With r²SCAN, we obtain for Ti3N2S in P63/mmc (remark: metallic, and in good metals electrons carry most of the heat) a bulk-to-shear modulus ratio of 1.43, a vl of 9.26 km/s, a vt of 5.57 km/s, a vm of 6.16 km/s, a TD of 822 K and a glass limit of κ_lat of 2.3 W/(m K).